adsorbate-free InN(10-10), reaction H2O(g) → OH* + H* (dissociative adsorption; OH goes to the In atom and H to the N atom) at two bonded surface atoms (bare In and bare N), 1.61 nm² supercell
functional: r2SCAN+rVV10
remark: this method missed its lab check on barriers; no saddle was found; the barrier from the intact adsorbed state is unknown
activation barrier (from the start of the path): 0.00 eV

clean Co(0001), reaction HfCp(NMe2)3 → Hf(NMe2)3* + C5H5* (HfCp(NMe2)3 = (cyclopentadienyl)tris(dimethylamido)hafnium), surface cell area 0.84 nm²
functional: rev-vdW-DF2//r2SCAN+rVV10
remark: r2SCAN+rVV10 missed its lab check on barriers; crowded by its periodic images; from a constrained structure, not a true saddle
activation barrier (from the adsorbed state): 0.61 eV

amorphous SiO2 with 4.1 OH/nm², reaction [C2H3O2]* + Mo(C6H6)2 → [C2H3O2]Mo(C6H6)* + C6H6 at a full inhibitor layer of acetic acid (bound by AcOH + OH* → C2H3O2* + H2O; 3.4 per nm²), surface cell area 1.45 nm²
functional: HSE06-D3(BJ)//r2SCAN+rVV10
remark: not checked against measurements; from a constrained structure, not a true saddle; one patch of a glass that a learned potential made; the slab has a lower form
activation barrier (from the adsorbed state): 2.23 eV

Ge(110) with H termination away from the reaction site, reaction PH3(g) → PH2* + H* (dissociative adsorption) at two bonded surface atoms (bare Ge and bare Ge), 1.36 nm² supercell
functional: RPBE//r2SCAN+rVV10
remark: r2SCAN+rVV10 missed its lab check on barriers
activation barrier (from the adsorbed state): 0.85 eV
transition-state energy (relative to the separated reactants): 0.67 eV
reverse barrier: 1.45 eV

non-crystalline Si3N4 with 4.3 surface NH2 and 4.3 surface NH per square nanometer, reaction [C5H7O2]* + Mo(NtBu)2(NMe2)2 → NMe2* + [C5H7O2]Mo(NtBu)2(NMe2) (Mo(NtBu)2(NMe2)2 = bis(tert-butylimido)bis(dimethylamido)molybdenum) at a full inhibitor layer of acetylacetone (enol) (bound by Hacac + NH2* → C5H7O2* + NH3; 3.4 per nm²), surface cell area 1.16 nm²
functional: r2SCAN+rVV10
remark: not checked against measurements; crowded by its periodic images; from a constrained structure, not a true saddle; its edge-sharing tetrahedra may be unusually reactive; one patch of a glass that a learned potential made; the slab has a lower form
activation barrier (from the adsorbed state): 5.56 eV

OH-terminated α-Al2O3(0001) with a bridging-OH coverage of 15.3 per nm², reaction O-H* + O-InMe2* → (O)2InMe* + CH4 (later ligand exchange; following O-H* + InMe3 → O-InMe2* + CH4; the grafted In is bonded to one O and one OH of the surface), 1.37 nm² supercell
functional: RPBE//r2SCAN+rVV10
remark: r2SCAN+rVV10 missed its lab check on barriers
activation barrier: 1.13 eV
reverse barrier (from the adsorbed products): 1.71 eV

otherwise Cl-covered Si(001)-2×1, reaction GeH4(g) → GeH3* + H* (dissociative adsorption) at the two atoms of one dimer (bare Si and bare Si), 2.36 nm² cell
functional: HSE06-D3(BJ)//r2SCAN+rVV10 with a CCSD(T) cluster correction
remark: r2SCAN+rVV10 missed its lab check on barriers
activation barrier (from the adsorbed state): 0.39 eV
transition-state energy (relative to the separated reactants): -0.17 eV
reverse barrier: 2.40 eV

clean Mo(110), reaction MoCl5 → MoCl5* (between the inhibitors) at a full inhibitor layer of butanethiol (bound by BuSH → C4H9S* + ½ H2; 5.9 per nm²), less one molecule per cell,, surface cell area 1.54 nm²
functional: rev-vdW-DF2//r2SCAN+rVV10
remark: not checked against measurements; the adsorbed precursor is ionized, so this holds only at about one per cell; the inhibitors move aside, over an unknown barrier; the top may be a constrained point on the way into the layer
activation barrier (from the adsorbed state): 0.69 eV

hydrogenated amorphous silicon, with 10% H (modelled as H12Si108), reaction Si-H + H2O → Si-OH + H2 of one molecule with one Si-H bond, mean over 3 typical bonds
functional: r2SCAN+rVV10
remark: barely checked against measurements; a learned potential made the glass; probably about 0.2 eV too low, to judge by coupled cluster on molecules
activation barrier (from the molecule's lowest state beside the bond): 1.16 eV

clean GaN(0001)-2×2 with Ga adatoms, reaction SiH4(g) → SiH3* + H* (dissociative adsorption; SiH3 goes to the Ga adatom and H to the Ga rest atom) at an adatom and the nearest rest atom (bare Ga and bare Ga), 1.05 nm² cell
functional: ωB97M-V//r2SCAN+rVV10
remark: r2SCAN+rVV10 missed its lab check on barriers; other bonds change too
activation barrier (from the adsorbed state): 0.45 eV
transition-state energy (relative to the separated reactants): -0.13 eV
overall barrier (largest rise from any state to a later one): 0.45 eV

AlN(0001), with NH2 on three in four of the top Al atoms and NH3 on the rest, reaction N-H* + Ru(C6H6)(chd) → N-Ru(C6H6)(chd·H)* (Ru(C6H6)(chd) = (benzene)(1,3-cyclohexadiene)ruthenium), 1.00 nm² cell
functional: ωB97M-V//r2SCAN+rVV10
remark: r2SCAN+rVV10 missed its lab check on barriers; a lower path may exist; the polar slab has an unscreened field
activation barrier (from the adsorbed state): 2.68 eV
transition-state energy (relative to the separated reactants): 1.94 eV

Si0.5Ge0.5(001) 2×1, Cl-covered, strained to Si, −2.0%, reaction SiH4(g) + Cl* → H* + SiH3Cl(g) (exchange with a surface group; the two bonds swap partners) at a surface Si atom, 2.36 nm² supercell
functional: r2SCAN+rVV10
remark: not checked against measurements; one random arrangement of the alloy
activation barrier (from the adsorbed state): 1.50 eV
transition-state energy (relative to the separated reactants): 1.37 eV
reverse barrier (from the adsorbed products): 1.43 eV
overall barrier (largest rise from any state to a later one, desorption included): 1.50 eV

Si(001)-(2×1):H with one Ga atom in the nearest like top-layer position not directly bonded to the reaction site, which is itself not part of the H coverage, reaction Cl* + H* → HCl(g) (recombinative desorption) at the two atoms of one dimer (Si-Cl and Si-H), no H bonded to Ga, surface unit cell of 2.36 nm²
functional: RPBE//r2SCAN+rVV10
remark: r2SCAN+rVV10 missed its lab check on barriers; the saddle may be that of another motion
activation barrier: 2.51 eV
reverse barrier (from the adsorbed products): 0.00 eV
overall barrier (largest rise from any state to a later one, desorption included): 2.51 eV

surface-chlorinated rutile-type TiO2(110) with Cl areal densities of 2.6 nm⁻² (terminal) and 2.6 nm⁻² (bridging), etch step *TiCl + HCl(g) → *TiCl-Cl + H (on 1 O) (HCl splitting its H-Cl bond), 1.15 nm² supercell
functional: ωB97M-V//r2SCAN+rVV10
remark: not checked against measurements; a higher saddle may lie on the way; includes the strain of a crowded layer; sensitive to the slab's thickness; the saddle covers only a later part of the step
activation barrier (from the adsorbed state): 0.09 eV
transition-state energy (relative to the separated reactants): -0.48 eV
overall barrier (largest rise from any state to a later one): 0.09 eV

bare Ru(0001), reaction Mo(NMe2)4 → C8H23MoN4* + H* (by C-H scission; Mo(NMe2)4 = tetrakis(dimethylamido)molybdenum), 1.01 nm² cell
functional: rev-vdW-DF2//r2SCAN+rVV10
remark: r2SCAN+rVV10 missed its lab check on barriers; crowded by its periodic images
activation barrier (from the adsorbed state): 0.30 eV
transition-state energy (relative to the separated reactants): -3.43 eV

vitreous Al2SiO5, reaction Si-O + H2O → Si-OH + H-O of one molecule with one Si-O bond, averaged over 3 representative bonds
functional: PBE0-D3(BJ) on r2SCAN+rVV10 geometries
remark: barely checked against measurements; a learned potential made the glass; probably about 0.2 eV too low, to judge by coupled cluster on molecules; the search is unsure in glasses with a metal; at some sites the attacked bond doesn't fully break; includes the molecule's move from another atom, where it may react more easily; at some sites a higher saddle may lie on the way
activation barrier (from the molecule's lowest state beside the bond): 2.35 eV